DFT results

Calculations on the transition state in the aqueous cleavage of the Zr-O bond of Zr(OSiH3)2(OH)-OSiH3 (a cluster model of a silicate of Zr) by water (3 further explicit waters, in pure water, hydrolysis; at this point: Zr-O breaks) with B3LYP-D4/C-PCM yield a Zr–O(leaving group) distance of 3.430 Å and an imag. freq. (abs. value) of 58 cm-1.
With B3LYP-D4/C-PCM, we obtain for the first-formed intermediate in the aqueous reaction of HF with the ZrO2 model cluster ZrF3-OZr(OH)3 that cleaves the zirconium–oxygen bond (3 further explicit waters, etchant at 1 mol/L, a path on which the metal first binds the new group; at this point: with the bond whole and a new group other than water on the metal) a Zr–O(leaving group) distance of 1.968 Å.